Calculated properties

Crystal & Space group & System & Method & Remark & ⁸⁷Sr QCC (eQV_zz/h) [MHz] \\
\hline
tetragonal SrTiO3 & I4/mcm, #140 & Ir_Ti defect, charge 0, spin 1/2, about C1 symmetry, nucleus: Sr with 12 O at 2.65 to 2.87 Å, 3.38 Å from the atom with the most spin & PBEsol on HSE06 geometries & some of the distortion may be the host's own; the sign means little, as η is near 1 & -6.16 \\
monoclinic HfO2 & P21/c, #14 & Sn_Hf–Sr_Hf, charge -1, spin 1/2, about C1 symmetry, nucleus: Sr with 7 O at 2.27 to 2.52 Å, part of the defect, 4.45 Å from the atom with the most spin & DD-PBE0 on HSE06 geometries & this charge is never the stable one; the sign means little, as η is near 1 & 80.1 \\